Simulation summary

crystal	space group	measured	functional	θ<sub>D</sub> from elastic constants [K]
alpha-Fe	-	Debye temperature = 467 K (α, bulk)	DFT-LDA	555.9
Cl<sub>2</sub>H<sub>4</sub>MgO<sub>2</sub>	C2/m	-	DFT (PBEsol)	328.6
Al<sub>3</sub>AsP<sub>2</sub>	Imm2	-	GFN1-xTB (tight binding)	423.6
GaP	R-3m	GaP (F-43m): Debye temperature = 446 K (300 K)	DFT (PBEsol)	431.5
FISr	P6<sub>3</sub>/mmc	-	DFT (PBEsol)	239.0
GePt<sub>2</sub>SiTi<sub>2</sub>	P-4m2	-	DFT-LDA	352.7
Ga<sub>2</sub>N<sub>3</sub>Y	Immm	-	DFT (PBEsol)	514.5
NiPd<sub>3</sub>	Pm-3m	-	rev-vdW-DF2	324.2
MgGeAs2	I-42d	-	DFT (PBEsol)	279.9
In3GaN4	Amm2	-	PET-OMat-S (machine-learned potential)	420.7
cubic perovskite F<sub>3</sub>KMn	-	Debye temperature = 408.7 K (perovskite, single crystal, 298 K, from elastic constants, from Hill average velocities, ultrasonic pulse)	DFT (PBEsol)	390.4
Cd<sub>2</sub>HgSSe<sub>2</sub>	I-4m2	-	DFT (r2SCAN)	174.4
Cu3Au-type Ir<sub>3</sub>Nb	-	-	DFT (PBEsol)	461.1
BNaSe<sub>2</sub>	Amm2	-	MACE-MPA-0 (machine-learned potential)	209.9
La<sub>2</sub>O<sub>6</sub>PbSn	R-3	-	DFT-LDA	314.9
Al<sub>2</sub>CoPt	Fm-3m	-	DFT (r2SCAN)	432.8